TlCu4S3 [P4/mmm, tetragonal] | r2SCAN | plasma energy: 2.22 eV | RMS Fermi velocity: 2.78 ×10⁵ m/s | interconnect figure of merit ρλ: 28.4 ×10⁻¹⁶ Ω m² | minimum plasma energy ħω_p: 1.23 eV | max. plasma freq.: 2.58 eV | resistivity–mean free path product along the best axis: 21.5 ×10⁻¹⁶ Ω m²
YSi3 [Cmcm, orthorhombic] | r2SCAN | plasma energy: 5.06 eV | RMS Fermi velocity: 7.78 ×10⁵ m/s | interconnect figure of merit ρλ: 15.9 ×10⁻¹⁶ Ω m² | minimum plasma energy ħω_p: 2.72 eV | max. plasma freq.: 6.06 eV | resistivity–mean free path product along the best axis: 11.8 ×10⁻¹⁶ Ω m²
Sc4RuAl [C2/c, monoclinic] | r2SCAN | plasma energy: 2.11 eV | RMS Fermi velocity: 1.97 ×10⁵ m/s | interconnect figure of merit ρλ: 23.5 ×10⁻¹⁶ Ω m² | minimum plasma energy ħω_p: 1.98 eV | max. plasma freq.: 2.29 eV | resistivity–mean free path product along the best axis: 20.7 ×10⁻¹⁶ Ω m²
AgTi2S4 [C2/m] | r2SCAN | plasma energy: 2.66 eV | RMS Fermi velocity: 3.06 ×10⁵ m/s | interconnect figure of merit ρλ: 22.5 ×10⁻¹⁶ Ω m² | minimum plasma energy ħω_p: 1.47 eV | max. plasma freq.: 3.14 eV | resistivity–mean free path product along the best axis: 16.6 ×10⁻¹⁶ Ω m²
Sc3PtGaAl2Ge2 [Amm2, orthorhombic] | r2SCAN | plasma energy: 3.11 eV | RMS Fermi velocity: 3.72 ×10⁵ m/s | interconnect figure of merit ρλ: 20.6 ×10⁻¹⁶ Ω m² | minimum plasma energy ħω_p: 2.72 eV | max. plasma freq.: 3.42 eV | resistivity–mean free path product along the best axis: 17.3 ×10⁻¹⁶ Ω m²
Ta3W13 [Amm2, orthorhombic] | r2SCAN | plasma energy: 6.00 eV | RMS Fermi velocity: 8.15 ×10⁵ m/s | interconnect figure of merit ρλ: 12.8 ×10⁻¹⁶ Ω m² | minimum plasma energy ħω_p: 5.95 eV | max. plasma freq.: 6.04 eV | resistivity–mean free path product along the best axis: 12.6 ×10⁻¹⁶ Ω m²
La3IrIn [P2_1/m, monoclinic] | r2SCAN | plasma energy: 2.34 eV | RMS Fermi velocity: 2.85 ×10⁵ m/s | interconnect figure of merit ρλ: 27.6 ×10⁻¹⁶ Ω m² | minimum plasma energy ħω_p: 2.02 eV | max. plasma freq.: 2.84 eV | resistivity–mean free path product along the best axis: 19.5 ×10⁻¹⁶ Ω m²
Ba2Pd6AsP [R-3m] | r2SCAN | plasma energy: 2.81 eV | RMS Fermi velocity: 3.51 ×10⁵ m/s | interconnect figure of merit ρλ: 24.4 ×10⁻¹⁶ Ω m² | minimum plasma energy ħω_p: 2.30 eV | max. plasma freq.: 3.03 eV | resistivity–mean free path product along the best axis: 21.6 ×10⁻¹⁶ Ω m²
MgFe3B4 [Cmcm] | r2SCAN | plasma energy: 2.17 eV | RMS Fermi velocity: 2.44 ×10⁵ m/s | interconnect figure of merit ρλ: 28.1 ×10⁻¹⁶ Ω m² | minimum plasma energy ħω_p: 1.64 eV | max. plasma freq.: 2.62 eV | resistivity–mean free path product along the best axis: 19.8 ×10⁻¹⁶ Ω m²
Pd14CuIn [Amm2, orthorhombic] | r2SCAN | plasma energy: 4.19 eV | RMS Fermi velocity: 3.08 ×10⁵ m/s | interconnect figure of merit ρλ: 10.7 ×10⁻¹⁶ Ω m² | minimum plasma energy ħω_p: 3.31 eV | max. plasma freq.: 4.77 eV | resistivity–mean free path product along the best axis: 8.31 ×10⁻¹⁶ Ω m²
Y4ZrRh5 [P4/mmm, tetragonal] | r2SCAN | plasma energy: 3.98 eV | RMS Fermi velocity: 4.84 ×10⁵ m/s | interconnect figure of merit ρλ: 16.7 ×10⁻¹⁶ Ω m² | minimum plasma energy ħω_p: 3.52 eV | max. plasma freq.: 4.77 eV | resistivity–mean free path product along the best axis: 13.2 ×10⁻¹⁶ Ω m²
Sr2PtAg2 [Cmcm, orthorhombic] | r2SCAN | plasma energy: 4.00 eV | RMS Fermi velocity: 6.50 ×10⁵ m/s | interconnect figure of merit ρλ: 21.4 ×10⁻¹⁶ Ω m² | minimum plasma energy ħω_p: 3.20 eV | max. plasma freq.: 5.08 eV | resistivity–mean free path product along the best axis: 14.2 ×10⁻¹⁶ Ω m²
Ti2BiAs [P6_3/mmc, hexagonal] | r2SCAN | plasma energy: 2.14 eV | RMS Fermi velocity: 3.02 ×10⁵ m/s | interconnect figure of merit ρλ: 34.8 ×10⁻¹⁶ Ω m² | minimum plasma energy ħω_p: 2.11 eV | max. plasma freq.: 2.20 eV | resistivity–mean free path product along the best axis: 34.1 ×10⁻¹⁶ Ω m²
RbCuCoSe3 [P21/m] | r2SCAN | plasma energy: 1.77 eV | RMS Fermi velocity: 2.22 ×10⁵ m/s | interconnect figure of merit ρλ: 38.6 ×10⁻¹⁶ Ω m² | minimum plasma energy ħω_p: 0.34 eV | max. plasma freq.: 2.64 eV | resistivity–mean free path product along the best axis: 19.0 ×10⁻¹⁶ Ω m²
Sc2MgAg3 [P4/mmm] | r2SCAN | plasma energy: 5.15 eV | RMS Fermi velocity: 5.38 ×10⁵ m/s | interconnect figure of merit ρλ: 11.0 ×10⁻¹⁶ Ω m² | minimum plasma energy ħω_p: 5.14 eV | max. plasma freq.: 5.16 eV | resistivity–mean free path product along the best axis: 10.8 ×10⁻¹⁶ Ω m²
ScZrC [C2/m, monoclinic] | r2SCAN | plasma energy: 3.01 eV | RMS Fermi velocity: 3.08 ×10⁵ m/s | interconnect figure of merit ρλ: 17.8 ×10⁻¹⁶ Ω m² | minimum plasma energy ħω_p: 1.73 eV | max. plasma freq.: 3.57 eV | resistivity–mean free path product along the best axis: 13.0 ×10⁻¹⁶ Ω m²
Sc2Cu2Zn3 [C2/m] | r2SCAN | plasma energy: 3.74 eV | RMS Fermi velocity: 3.97 ×10⁵ m/s | interconnect figure of merit ρλ: 15.6 ×10⁻¹⁶ Ω m² | minimum plasma energy ħω_p: 2.74 eV | max. plasma freq.: 4.69 eV | resistivity–mean free path product along the best axis: 11.3 ×10⁻¹⁶ Ω m²
Fe5Si [C2/m, monoclinic] | r2SCAN | plasma energy: 4.90 eV | RMS Fermi velocity: 4.90 ×10⁵ m/s | interconnect figure of merit ρλ: 11.9 ×10⁻¹⁶ Ω m² | minimum plasma energy ħω_p: 4.46 eV | max. plasma freq.: 5.15 eV | resistivity–mean free path product along the best axis: 10.4 ×10⁻¹⁶ Ω m²
Pt7Cu3 [C2/m, monoclinic] | r2SCAN | plasma energy: 4.57 eV | RMS Fermi velocity: 4.06 ×10⁵ m/s | interconnect figure of merit ρλ: 10.9 ×10⁻¹⁶ Ω m² | minimum plasma energy ħω_p: 3.57 eV | max. plasma freq.: 5.23 eV | resistivity–mean free path product along the best axis: 8.89 ×10⁻¹⁶ Ω m²
CaRuP [P4/nmm, tetragonal] | r2SCAN | plasma energy: 3.39 eV | RMS Fermi velocity: 3.38 ×10⁵ m/s | interconnect figure of merit ρλ: 15.5 ×10⁻¹⁶ Ω m² | minimum plasma energy ħω_p: 3.21 eV | max. plasma freq.: 3.47 eV | resistivity–mean free path product along the best axis: 15.1 ×10⁻¹⁶ Ω m²
Hf3Au4Si2 [P-62m, hexagonal] | r2SCAN | plasma energy: 2.51 eV | RMS Fermi velocity: 3.57 ×10⁵ m/s | interconnect figure of merit ρλ: 28.8 ×10⁻¹⁶ Ω m² | minimum plasma energy ħω_p: 2.42 eV | max. plasma freq.: 2.68 eV | resistivity–mean free path product along the best axis: 25.4 ×10⁻¹⁶ Ω m²
La2RhPd3Si4 [P-4m2, tetragonal] | r2SCAN | plasma energy: 3.82 eV | RMS Fermi velocity: 4.39 ×10⁵ m/s | interconnect figure of merit ρλ: 15.4 ×10⁻¹⁶ Ω m² | minimum plasma energy ħω_p: 1.75 eV | max. plasma freq.: 4.51 eV | resistivity–mean free path product along the best axis: 11.1 ×10⁻¹⁶ Ω m²
Ca2Pd4InSi3 [P-4m2, tetragonal] | r2SCAN | plasma energy: 4.91 eV | RMS Fermi velocity: 6.02 ×10⁵ m/s | interconnect figure of merit ρλ: 13.0 ×10⁻¹⁶ Ω m² | minimum plasma energy ħω_p: 4.03 eV | max. plasma freq.: 5.30 eV | resistivity–mean free path product along the best axis: 10.7 ×10⁻¹⁶ Ω m²
Cr2Rh3 [I4/mmm] | r2SCAN | plasma energy: 4.15 eV | RMS Fermi velocity: 3.00 ×10⁵ m/s | interconnect figure of merit ρλ: 9.49 ×10⁻¹⁶ Ω m² | minimum plasma energy ħω_p: 3.05 eV | max. plasma freq.: 4.60 eV | resistivity–mean free path product along the best axis: 7.96 ×10⁻¹⁶ Ω m²
Ti4AuC2 [Cmcm] | r2SCAN | plasma energy: 3.05 eV | RMS Fermi velocity: 3.07 ×10⁵ m/s | interconnect figure of merit ρλ: 17.9 ×10⁻¹⁶ Ω m² | minimum plasma energy ħω_p: 1.94 eV | max. plasma freq.: 4.22 eV | resistivity–mean free path product along the best axis: 9.88 ×10⁻¹⁶ Ω m²
LiBaTl4 [Cmcm, orthorhombic] | r2SCAN | plasma energy: 4.15 eV | RMS Fermi velocity: 6.51 ×10⁵ m/s | interconnect figure of merit ρλ: 20.0 ×10⁻¹⁶ Ω m² | minimum plasma energy ħω_p: 3.67 eV | max. plasma freq.: 4.88 eV | resistivity–mean free path product along the best axis: 15.5 ×10⁻¹⁶ Ω m²
Ta2Nb3Ru [Cmmm, orthorhombic] | r2SCAN | plasma energy: 5.53 eV | RMS Fermi velocity: 5.57 ×10⁵ m/s | interconnect figure of merit ρλ: 9.67 ×10⁻¹⁶ Ω m² | minimum plasma energy ħω_p: 5.03 eV | max. plasma freq.: 6.28 eV | resistivity–mean free path product along the best axis: 7.75 ×10⁻¹⁶ Ω m²
Ti2CoNiIr2Al2 [P-4m2, tetragonal] | r2SCAN | plasma energy: 3.65 eV | RMS Fermi velocity: 3.91 ×10⁵ m/s | interconnect figure of merit ρλ: 14.6 ×10⁻¹⁶ Ω m² | minimum plasma energy ħω_p: 3.64 eV | max. plasma freq.: 3.66 eV | resistivity–mean free path product along the best axis: 14.5 ×10⁻¹⁶ Ω m²
Mg5Au4Ge [P4/mmm, tetragonal] | r2SCAN | plasma energy: 8.07 eV | RMS Fermi velocity: 12.8 ×10⁵ m/s | interconnect figure of merit ρλ: 10.0 ×10⁻¹⁶ Ω m² | minimum plasma energy ħω_p: 7.08 eV | max. plasma freq.: 8.53 eV | resistivity–mean free path product along the best axis: 9.08 ×10⁻¹⁶ Ω m²
NbMo4Ir5 [P4/mmm, tetragonal] | r2SCAN | plasma energy: 7.17 eV | RMS Fermi velocity: 7.40 ×10⁵ m/s | interconnect figure of merit ρλ: 7.47 ×10⁻¹⁶ Ω m² | minimum plasma energy ħω_p: 5.63 eV | max. plasma freq.: 7.82 eV | resistivity–mean free path product along the best axis: 6.14 ×10⁻¹⁶ Ω m²
Ba5Bi5Sb2 [C2/m, monoclinic] | r²SCAN+rVV10 | plasma energy: 1.50 eV | RMS Fermi velocity: 3.56 ×10⁵ m/s | interconnect figure of merit ρλ: 85.0 ×10⁻¹⁶ Ω m² | minimum plasma energy ħω_p: 0.62 eV | max. plasma freq.: 1.89 eV | resistivity–mean free path product along the best axis: 55.5 ×10⁻¹⁶ Ω m²
Ba4CaMg5 [P4/mmm, tetragonal] | r2SCAN | plasma energy: 3.55 eV | RMS Fermi velocity: 4.94 ×10⁵ m/s | interconnect figure of merit ρλ: 20.2 ×10⁻¹⁶ Ω m² | minimum plasma energy ħω_p: 3.23 eV | max. plasma freq.: 3.69 eV | resistivity–mean free path product along the best axis: 18.2 ×10⁻¹⁶ Ω m²